First-principles data

transition-state theory on optB88-vdW//r²SCAN+rVV10 gives the reaction C4H7O* + H2O → butanal + OH* at a full inhibitor layer of butanal (bound by butanal → C4H7O* + ½ H2; 5.4 per nm²) on Pt(111) (clean surface) (1.67 nm² supercell, gas pressure 10 Pa) (remark: r2SCAN+rVV10 missed its lab check on layers' densities and losses) an Arrhenius activation energy E_a with the adsorbed state as initial state, T = 250 °C of 1.52 eV, a log10 of the first-order rate constant for reaction of the adsorbed species, in s⁻¹, at 250 °C of -2.4, a log10 of the rate constant of the reverse reaction in s⁻¹ at 250 °C of 6.3 and a decadic logarithm of the reaction probability per incident molecule at 250 °C of -18.5.

transition-state theory on r²SCAN+rVV10 predicts that the reaction C3H7O* + H2O → iPrOH + OH* at a full inhibitor layer of isopropanol (bound by iPrOH + OH* → C3H7O* + H2O; 5.0 per nm²) on a-HfO2 (6.7 OH/nm²) (1.19 nm² supercell, gas pressure 10 Pa) (remark: this method missed its lab check on layers' densities and losses; an unconfirmed saddle; one patch of a glass that a learned potential made; the top comes before the co-reactant splits; with estimated vibrations) has an Arrhenius activation energy E_a with the adsorbed state as initial state, T = 250 °C of 0.83 eV, a log10 A (s⁻¹), reaction from the adsorbed state, 250 °C of 15.4, a log10 of the first-order rate constant for reaction of the adsorbed species, in s⁻¹, at 250 °C of 7.4 and a decadic logarithm of the reaction probability per incident molecule at 250 °C of -2.4.